Calculated properties

When NiV2(NH3)2O6 (space group Pnma) is calculated with r²SCAN+U, the electron density-of-states effective mass is 2.3 m₀, the conduction band effective density of states Nc at 300 K is 8.9e+19 cm⁻³, the E(next same-spin CB) − E(lowest CB) is 0.00 eV, the energy separation to the opposite-spin conduction band minimum is 0.06 eV, the hole effective mass mh* is 18 m₀ and the hole DOS mass mdh is 9.2 m₀.

When LaAsP4 (space group P21/m) is calculated with r2SCAN meta-GGA, the electron density-of-states effective mass is 0.55 m₀, the conduction band effective density of states Nc at 300 K is 1e+19 cm⁻³, the energy difference between the first and second conduction bands is 0.78 eV, the hole effective mass mh* is 1.1 m₀, the hole DOS mass mdh is 1.6 m₀ and the effective DOS Nv (T = 300 K) is 5.1e+19 cm⁻³.

When K3Cd2Cl7 (space group I4/mmm) is calculated with r²SCAN+rVV10, the electron density-of-states effective mass is 0.56 m₀, the conduction band effective density of states Nc at 300 K is 1.1e+19 cm⁻³, the energy difference between the first and second conduction bands is 1.19 eV, the hole effective mass mh* is 2.1 m₀, the hole DOS mass mdh is 11 m₀ and the effective DOS Nv (T = 300 K) is 9.1e+20 cm⁻³.

When Sr8AuSb5 (space group I-4) is calculated with r²SCAN+rVV10, the electron density-of-states effective mass is 8.4 m₀, the conduction band effective density of states Nc at 300 K is 6.2e+20 cm⁻³, the energy difference between the first and second conduction bands is 0.07 eV, the hole effective mass mh* is 1.2 m₀, the hole DOS mass mdh is 2.7 m₀ and the effective DOS Nv (T = 300 K) is 1.1e+20 cm⁻³.

When Sr3PbS4 (space group Pmmm) is calculated with r²SCAN+rVV10, the electron density-of-states effective mass is 1.6 m₀, the conduction band effective density of states Nc at 300 K is 4.9e+19 cm⁻³, the energy difference between the first and second conduction bands is 0.02 eV, the hole effective mass mh* is 0.47 m₀, the hole DOS mass mdh is 0.58 m₀ and the effective DOS Nv (T = 300 K) is 1.1e+19 cm⁻³.

We ran r²SCAN+rVV10 on BaAgBr3 (space group C2/m) and found that its electron density-of-states effective mass is 0.36 m₀, its conduction band effective density of states Nc at 300 K is 5.4e+18 cm⁻³, its energy difference between the first and second conduction bands is 0.78 eV, its hole effective mass mh* is 1.3 m₀, its hole DOS mass mdh is 1.7 m₀ and its effective DOS Nv (T = 300 K) is 5.4e+19 cm⁻³.

We ran r²SCAN+rVV10 on Ta3SeCl7 (space group P3m1) and found that its electron density-of-states effective mass is 5.0 m₀, its conduction band effective density of states Nc at 300 K is 2.8e+20 cm⁻³, its energy difference between the first and second conduction bands is 0.99 eV, its hole effective mass mh* is 8.4 m₀, its hole DOS mass mdh is 11 m₀ and its effective DOS Nv (T = 300 K) is 8.5e+20 cm⁻³.

We ran r²SCAN+U on K2WF6 (space group P42/mnm) and found that its electron density-of-states effective mass is 18 m₀, its conduction band effective density of states Nc at 300 K is 1.9e+21 cm⁻³, its E(next same-spin CB) − E(lowest CB) is 0.00 eV, its energy separation to the opposite-spin conduction band minimum is 0.97 eV, its hole DOS mass mdh is 16 m₀ and its effective DOS Nv (T = 300 K) is 1.6e+21 cm⁻³.

When C14H13NO6 (space group P-1) is calculated with r²SCAN+rVV10, the electron density-of-states effective mass is 15 m₀, the conduction band effective density of states Nc at 300 K is 1.4e+21 cm⁻³, the energy difference between the first and second conduction bands is 0.01 eV, the hole effective mass mh* is 41 m₀, the hole DOS mass mdh is 17 m₀ and the effective DOS Nv (T = 300 K) is 1.8e+21 cm⁻³.

When C16H22N8NiO10 (space group P-1) is calculated with r²SCAN+rVV10, the electron density-of-states effective mass is 7.7 m₀, the conduction band effective density of states Nc at 300 K is 5.4e+20 cm⁻³, the E(next same-spin CB) − E(lowest CB) is 0.07 eV, the energy separation to the opposite-spin conduction band minimum is 0.00 eV, the hole DOS mass mdh is 13 m₀ and the effective DOS Nv (T = 300 K) is 1.1e+21 cm⁻³.

We ran r²SCAN+rVV10 on Sc(OH)I2·5H2O (space group P-1) and found that its electron density-of-states effective mass is 4.5 m₀, its conduction band effective density of states Nc at 300 K is 2.4e+20 cm⁻³, its energy difference between the first and second conduction bands is 0.10 eV, its hole effective mass mh* is 14 m₀, its hole DOS mass mdh is 13 m₀ and its effective DOS Nv (T = 300 K) is 1.1e+21 cm⁻³.

We ran r²SCAN+rVV10 on C9H14N4O (space group P-1) and found that its electron density-of-states effective mass is 10 m₀, its conduction band effective density of states Nc at 300 K is 7.9e+20 cm⁻³, its energy difference between the first and second conduction bands is 0.00 eV, its hole effective mass mh* is 14 m₀, its hole DOS mass mdh is 13 m₀ and its effective DOS Nv (T = 300 K) is 1.1e+21 cm⁻³.

We ran r²SCAN+rVV10 on Cd(OH)Cl (space group P63mc) and found that its electron density-of-states effective mass is 0.32 m₀, its conduction band effective density of states Nc at 300 K is 4.6e+18 cm⁻³, its energy difference between the first and second conduction bands is 1.97 eV, its hole effective mass mh* is 2.2 m₀, its hole DOS mass mdh is 8.5 m₀ and its effective DOS Nv (T = 300 K) is 6.3e+20 cm⁻³.

When In2PuO6 (space group P42/mnm) is calculated with r2SCAN meta-GGA, the electron density-of-states effective mass is 3.4 m₀, the conduction band effective density of states Nc at 300 K is 1.6e+20 cm⁻³, the E(next same-spin CB) − E(lowest CB) is 0.05 eV, the energy separation to the opposite-spin conduction band minimum is 0.76 eV, the hole effective mass mh* is 6.5 m₀ and the hole DOS mass mdh is 7.5 m₀.

When C28H32Br2CuN8O2 (space group P-1) is calculated with r²SCAN+rVV10, the electron density-of-states effective mass is 13 m₀, the conduction band effective density of states Nc at 300 K is 1.1e+21 cm⁻³, the E(next same-spin CB) − E(lowest CB) is 1.75 eV, the energy separation to the opposite-spin conduction band minimum is 1.75 eV, the hole DOS mass mdh is 18 m₀ and the effective DOS Nv (T = 300 K) is 1.9e+21 cm⁻³.

When KLiSeO3·2H2O (space group P1) is calculated with r2SCAN meta-GGA, the electron density-of-states effective mass is 2.1 m₀, the conduction band effective density of states Nc at 300 K is 7.8e+19 cm⁻³, the energy difference between the first and second conduction bands is 0.34 eV, the hole effective mass mh* is 5.0 m₀, the hole DOS mass mdh is 11 m₀ and the effective DOS Nv (T = 300 K) is 9.5e+20 cm⁻³.

When K4NiP2S8 (space group P-1) is calculated with r²SCAN+rVV10, the electron density-of-states effective mass is 5.1 m₀, the conduction band effective density of states Nc at 300 K is 2.9e+20 cm⁻³, the energy difference between the first and second conduction bands is 0.96 eV, the hole effective mass mh* is 11 m₀, the hole DOS mass mdh is 13 m₀ and the effective DOS Nv (T = 300 K) is 1.1e+21 cm⁻³.

When C5H7Cl3O (space group P21/c) is calculated with r²SCAN+rVV10, the electron density-of-states effective mass is 5.5 m₀, the conduction band effective density of states Nc at 300 K is 3.2e+20 cm⁻³, the energy difference between the first and second conduction bands is 0.00 eV, the hole DOS mass mdh is 25 m₀, the effective DOS Nv (T = 300 K) is 3.2e+21 cm⁻³ and the energy separation between the two highest valence bands is 0.00 eV.

We ran r²SCAN+U on 4H-BaMnO3 (space group P63/mmc) and found that its electron density-of-states effective mass is 3.3 m₀, its conduction band effective density of states Nc at 300 K is 1.5e+20 cm⁻³, its E(next same-spin CB) − E(lowest CB) is 0.00 eV, its hole effective mass mh* is 2.9 m₀, its hole DOS mass mdh is 2.5 m₀ and its effective DOS Nv (T = 300 K) is 1e+20 cm⁻³.

When Tl3TmSb2Se6 (space group C2/m) is calculated with r²SCAN+rVV10, the electron density-of-states effective mass is 0.27 m₀, the conduction band effective density of states Nc at 300 K is 3.5e+18 cm⁻³, the energy difference between the first and second conduction bands is 0.80 eV, the hole effective mass mh* is 0.97 m₀, the hole DOS mass mdh is 1.2 m₀ and the effective DOS Nv (T = 300 K) is 3.2e+19 cm⁻³.

When C16H16N2 (space group P21/c) is calculated with r²SCAN+rVV10, the electron density-of-states effective mass is 5.5 m₀, the conduction band effective density of states Nc at 300 K is 3.2e+20 cm⁻³, the energy difference between the first and second conduction bands is 0.00 eV, the hole effective mass mh* is 3.1 m₀, the hole DOS mass mdh is 5.8 m₀ and the effective DOS Nv (T = 300 K) is 3.5e+20 cm⁻³.

We ran r2SCAN meta-GGA on LiCl·H2O (space group Cmcm) and found that its electron density-of-states effective mass is 0.48 m₀, its conduction band effective density of states Nc at 300 K is 8.3e+18 cm⁻³, its energy difference between the first and second conduction bands is 1.87 eV, its hole effective mass mh* is 2.5 m₀, its hole DOS mass mdh is 6.3 m₀ and its effective DOS Nv (T = 300 K) is 4e+20 cm⁻³.

When CaBiIn2O6 (space group R3) is calculated with r2SCAN meta-GGA, the electron density-of-states effective mass is 0.60 m₀, the conduction band effective density of states Nc at 300 K is 1.2e+19 cm⁻³, the E(next same-spin CB) − E(lowest CB) is 3.11 eV, the hole effective mass mh* is 11 m₀, the hole DOS mass mdh is 19 m₀ and the effective DOS Nv (T = 300 K) is 2.1e+21 cm⁻³.

We ran r²SCAN+U+rVV10 on Cs2FeCl4 (space group I4/mmm) and found that its electron density-of-states effective mass is 4.2 m₀, its conduction band effective density of states Nc at 300 K is 2.2e+20 cm⁻³, its E(next same-spin CB) − E(lowest CB) is 0.04 eV, its hole effective mass mh* is 7.1 m₀, its hole DOS mass mdh is 7.4 m₀ and its effective DOS Nv (T = 300 K) is 5.1e+20 cm⁻³.